First-principles data

Formula & Symmetry & System & Theory & Remark & Result \\
\hline
ferroelectric lithium tantalate & R3c, rhombohedral & Ca$_{\mathrm{Li}}$ & DFT (r2SCAN) & this charge state isn't settled & Ca–O nearest-neighbour bond length for charge 0 2.17 Å; distance of the Ca atom from the lattice site, charge 0 0.23 Å \\
bromellite (beryllia) & - & Ca$_{\mathrm{Be}}$ & DD-RSH-CAM & - & Ca–O nearest-neighbour bond length for charge +1 2.03 Å; distance of the Ca atom from the lattice site, charge +1 0.14 Å; Ca–O nearest-neighbour bond length for charge 0 2.04 Å; distance of the Ca atom from the lattice site, charge 0 0.04 Å; Ca–O nearest-neighbour bond length for charge -2 2.04 Å; distance of the Ca atom from the lattice site, charge -2 0.14 Å \\